Simulation summary

Mo3Cr3ZrP4 [P-6m2] was studied in r2SCAN meta-GGA (remark: doubtful), where its enthalpy of mixing ΔH_mix from the P-6m2 end members ZrCr6P4 and ZrMo6P4 equals -55.93 meV/atom.